Ba2RhO3F (P4/nmm) | r2SCAN shifted to the HSE06 gap | refractive index at long wavelengths 2.39 | electronic permittivity 5.73 | refractive index at 589 nm 2.91 | birefringence at long wavelengths 0.439 | birefringence at 589 nm 0.755 | onset of direct absorption at 1 per μm 2.17 eV
Cs2AcUS4 (cesium actinium uranium sulfide) (P2/m, monoclinic) | r2SCAN+rVV10 | magnetisation 0.13 T
CaAg4Ga2 (P42/mnm) | r2SCAN meta-GGA | formation energy -0.21 eV/atom
intermetallic Ca4Ag3Sn (R-3m, rhombohedral) | r2SCAN meta-GGA | bulk modulus 41 GPa
Cs3ScS3 (C2/m) | r2SCAN+rVV10 | volume 37.0 Å³/atom
Bi3InTe4 (bismuth indium telluride) (Pm, monoclinic) | r2SCAN+rVV10 | states at Fermi level with spin-orbit coupling 0.17 per eV per atom
intermetallic YPd5Au2 (I4/mmm, tetragonal) | r2SCAN meta-GGA | elastic constant (C11) 192 GPa | elastic constant (C12) 113 GPa | elastic constant (C13) 138 GPa | elastic constant (C33) 187 GPa | elastic constant (C44) 73.2 GPa | elastic constant (C66) 48.6 GPa
intermetallic Mo5Al22 (Fdd2, orthorhombic) | r2SCAN meta-GGA | electrons per atom (filled shells, Mo 4d) 5.8 | band centre from the Fermi level (filled shells, Mo 4d) -2.15 eV | electrons per atom (filled shells, Al 3p) 2.1 | band centre from the Fermi level (filled shells, Al 3p) -4.26 eV
Hf2Mo2C3 (hafnium molybdenum carbide) (C2/m, monoclinic) | r2SCAN meta-GGA | mean Bader charge (Hf) 1.89 e | mean Bader charge (Mo) 0.85 e | mean Bader charge (C) -1.82 e
Sc4CSeS2 (P2/m, monoclinic) | r2SCAN meta-GGA | absorption of a small sphere in water (400 to 700 nm) 14 μm²/μm³ | absorption of a small sphere in water (700 to 1350 nm) 15 μm²/μm³
BaTmF5 (C2/c) | r2SCAN meta-GGA | formation energy -4.43 eV/atom
Co2Te3 (cobalt telluride) (R-3c, rhombohedral) | r2SCAN meta-GGA | magnetisation 0.22 T | spin polarisation at Fermi level 43 %
Ca2Pt3CuSn4 (P-4m2) | r2SCAN meta-GGA | computed band gap with spin-orbit coupling 0.00 eV
zircon-type PaSiO4 | r2SCAN meta-GGA | electrons per atom (filled shells, O 2p) 4.9 | band centre from the valence band top (filled shells, O 2p) -6.14 eV
NbNi6Al (P4/mmm) | r2SCAN meta-GGA | resistivity times mean free path along worst axis 50.2 ×10⁻¹⁶ Ω m²
TiMn3Ga2C2 (P3m1) | r2SCAN meta-GGA | bulk modulus 160 GPa
Ti5Ni4Zn (P4/mmm) | r2SCAN meta-GGA | mean Bader charge (Ti) 1.25 e | mean Bader charge (Ni) -1.30 e | mean Bader charge (Zn) -1.03 e
C13H18F3NO4 (P21) | r2SCAN+rVV10 | electron mass (along b) 4.1 m_e
YbBO3 (R-3c, rhombohedral) | r2SCAN meta-GGA | sizes of spin moments (with spin-orbit coupling, Yb) 0.86 μB
NaAu(CN3S2)2·3H2O (P-1) | r2SCAN+rVV10 | electrons per atom (filled shells, N 2p) 3.2 | band centre from the valence band top (filled shells, N 2p) -4.85 eV | electrons per atom (filled shells, H 1s) 0.4 | band centre from the valence band top (filled shells, H 1s) -7.87 eV | electrons per atom (filled shells, S 3p) 3.9 | band centre from the valence band top (filled shells, S 3p) -3.49 eV
Y2RhGe2 (yttrium rhodium germanide) (C2/m, monoclinic) | r2SCAN meta-GGA | volume 20.6 Å³/atom
Ag2BiCuF8 (silver bismuth copper fluoride) (P-1, triclinic) | r2SCAN meta-GGA | sizes of spin moments (with spin-orbit coupling, Ag) 0.30 μB | sizes of spin moments (with spin-orbit coupling, Cu) 0.70 μB
intermetallic Mn4Pd15Bi (P4/mmm, tetragonal) | r2SCAN meta-GGA | computed band gap 0.00 eV
intermetallic Co7Pt6 (R-3m, rhombohedral) | r2SCAN meta-GGA | nearest neighbours (Co–Co) 2.37 Å | nearest neighbours (Pt–Pt) 2.54 Å | nearest neighbours (Co–Pt) 2.61 Å